Calculated properties

* rhombohedral AuCuBr6 (R-3), under biaxial strain of -1% in the (0001) plane: PET-OMat-S (machine-learned potential) strain-induced change in total energy 0.251 meV per atom, mean biaxial stress (tension positive) -0.148 GPa
* rhombohedral PbSrPBr (R3m), under uniaxial strain of +1.5% in the [1-100] direction, other dimensions fixed: r2SCAN+rVV10 electron effective mass m* 0.28 m_0
* tetragonal TaNbN (P4/nmm): HSE06 (remark: doubtful: it includes the strain energy of another functional's geometry) formation energy from the elements -0.81 eV/atom
* rhombohedral LaCdPS (R-3m), sheared by +3.6% between the [0001] and [1-100] axes: optB88-vdW theoretical minimum direct band gap 0.650 eV